Calculated properties

hydroxylated α-Al$_{2}$O$_{3}$(0001) with 15.3 bridging OH/nm², reaction O-H* + CoCp(CO)2 → O-Co(CO)2* + CpH (first ligand exchange), 1.37 nm² supercell / r2SCAN+rVV10 / net charge of the reacting H atom from Bader analysis of the transition state: 0.35 e / net charge of the reacting Co atom from Bader analysis of the transition state: 0.83 e
diamond(100)-(2×1), with one F on each dimer atom, etch step (*C)2(*CF)CF + H(g) → (*C)2CHF + *CF• (H• breaking the C-C dimer bond), 1.01 nm² cell / r2SCAN+rVV10 / Bader charge of the reacting H atom in the activated complex: 0.19 e
hydroxylated monoclinic ZrO2(-111), with 2.3 terminal OH, 2.3 bridging OH and 2.3 H2O per nm², reaction O-H* + MgCp2 → O-Mg(C5H5)* + CpH (first ligand exchange), 1.33 nm² cell / r2SCAN+rVV10 / net charge of the reacting H atom from Bader analysis of the transition state: 0.47 e / net charge of the reacting Mg atom from Bader analysis of the transition state: 1.73 e
otherwise H-covered InN(0001), reaction NH2* + H* → NH3(g) (recombinative desorption) at two neighbouring top atoms (In-NH2 and In-H), H on three top atoms in four, 1.30 nm² cell / r2SCAN+rVV10 (remark: the surface rearranged as it relaxed) / net charge of the reacting H atom from Bader analysis of the transition state: -0.05 e / net charge of the reacting N atom from Bader analysis of the transition state: -1.17 e
(NH$_{2}$ + H)/GaN(10$\bar{1}$0) at a coverage of one NH$_{2}$ on each surface Ga and one H on each surface N, reaction N-H* + Ti(NMe2)4 → N-Ti(NMe2)3* + HNMe2 (first ligand exchange), cell area 0.99 nm² / r2SCAN+rVV10 (remark: charges from the smooth valence density) / atoms-in-molecules (Bader) charge on the reacting hydrogen in the activated complex: 0.46 e / atoms-in-molecules (Bader) charge on the reacting titanium in the activated complex: 2.09 e
hydroxylated α-cristobalite SiO$_{2}$(101) (single silanols, 4.9 OH/nm²), reaction Mg-O-H* + Ti(OMe)4 → Mg-O-Ti(OMe)3* + MeOH (next cycle's ligand exchange; following O-H* + MgCp2 → O-Mg(C5H5)* + CpH and then O-Mg(C5H5)* + H2O → O-Mg(OH)* + CpH; the grafted Mg is bonded to two O and one OH of the surface), cell area 1.63 nm² / r2SCAN+rVV10 (remark: the starting surface has a lower form; charges from the smooth valence density) / atoms-in-molecules (Bader) charge on the reacting hydrogen in the activated complex: 0.64 e / atoms-in-molecules (Bader) charge on the reacting titanium in the activated complex: 2.25 e